{"compound": "SnSi3CGe3", "space_group": "#8", "system": "+2% uniaxial strain along [100]", "method": "PBEsol", "strain-induced change in total energy [meV per atom]": 3.432, "uniaxial stress (+ tensile, − compressive) [GPa]": 2.764}
{"compound": "SbB7N8", "space_group": "Cm", "system": "+1.5% uniaxial strain along [010]", "method": "GFN1-xTB (tight binding)", "strain-induced change in total energy [meV per atom]": 4.865, "uniaxial stress (+ tensile, − compressive) [GPa]": 9.363}